According to DFT-PBEsol, Co1 Fe1 P1 S1 Sb2 in Pm, No. 6 (superlattice with 1/1 periodicity) has an energy of formation of -0.37 eV/atom.
At the DFT-r2SCAN level, C1 Mo1 Nb1 Si1 in P3m1, No. 156 shows a volume of 13.2 Å³/atom.
At the DFT (LDA) level, a 2D form of Br1 Hf2 I1 N2 (bilayer, one layer rotated by 180°, I directly above N) (remark: doubtful) shows an ionization energy of 5.56 eV.
At the DFT-PBEsol level, Al8 Ba1 Sr1 in P4/mmm, No. 123 (superlattice with 1/1 periodicity) shows a volume of 22.4 Å³/atom.
According to DFT-PBEsol, Ag1 In2 Na1 Se4 in Pc, No. 7 (superlattice with 2/2 periodicity) has a mean electron mass of 0.07 m_e.
According to PBE+D3(BJ), a 2D form of In1 S1 (180°-twisted bilayer, S-on-S stacking) has a binding energy of the two layers of 0.179 J/m².
According to DFT-PBE, Cd1 Hg2 S3 Se3 Zn3 in Cm, No. 8 (superlattice with 2/2 periodicity) has a volume of 25.1 Å³/atom.
At the PBEsol+D3(BJ) level, a sheet of InGaSe2 (remark: doubtful) shows an ionization energy of 5.72 eV.
At the DFT-PBE level, Cd1 Hg1 Se1 Te1 in Pmm2, No. 25 (remark: doubtful: it includes the strain energy of another functional's geometry) shows an energy of formation of -0.36 eV/atom.
According to DFT (LDA), a 2D form of Bi2 Mn1 Te4 (2L, θ = 0°, Te aligned over a deeper Te atom) has a net moment of 0.71 μB/atom.
According to vdW-DF2, HfTiSi2 in Cmmm (remark: doubtful: it relaxed to a cell whose proportions differ from the given one's by over 8%) has a density of states within about 0.4 eV of the Fermi level of 0.603 states/eV per atom.
According to MACE-MPA-0 (machine-learned potential), As4 Cd1 Ge2 Mg1 in I-4, No. 82 (superlattice with 1/1 periodicity) has a volume of 26.0 Å³/atom.
At the DFT-r2SCAN level, Ge1 Ru4 Sn1 Zn2 in P4/mmm, No. 123 (superlattice with 2/2 periodicity) shows a volume of 14.2 Å³/atom.
At the r²SCAN+D4 level, a 2D form of Ga1 In1 S2 (2L, θ = 0°, S-over-hollow registry) (remark: doubtful) shows an ionization energy of 5.97 eV.
According to PBE+D3(BJ), Mo1 S3 Se1 W1 in P3m1, No. 156 (superlattice with 1/1 periodicity) (remark: doubtful) has a static permittivity of 12.9.
At the DFT-PBE level, Ge2 Si1 Ti1 in P-4m2, No. 115 shows a volume of 23.7 Å³/atom.